Computed values

According to r2SCAN+rVV10, the reaction Si3H8(g) → Si3H7* + H* (dissociative adsorption) at the two atoms of one dimer (bare Si and bare Si) on otherwise hydrogen-covered, 2×1-reconstructed (001) surface of silicon (periodic cell with a 2.36 nm² cross section) has a Si-Si distance at the transition state (a bond that the reaction forms) of 2.88 Å, a TS bond length of the new H-Si bond of 1.61 Å and a saddle-point distance R(Si···H) of the bond broken in the reaction of 1.72 Å.
According to HSE06-D3(BJ)//r2SCAN+rVV10, the reaction Mo(CO)6 → Mo(CO)5* + CO at a full inhibitor layer of acetylacetone (enol) (bound by Hacac + OH* → C5H7O2* + H2O; 3.6 per nm²) on amorphous Al2O3 surface with an OH density of 7.2 nm⁻² (lateral cell area: 1.11 nm²) (remark: not checked against measurements; a surface atom is drawn up, over an unknown barrier; an unconfirmed saddle; one patch of a glass that a learned potential made; the slab has a lower form) has a saddle-point energy relative to the isolated reactants of 1.58 eV and a barrier height measured from the adsorbed state of 2.08 eV.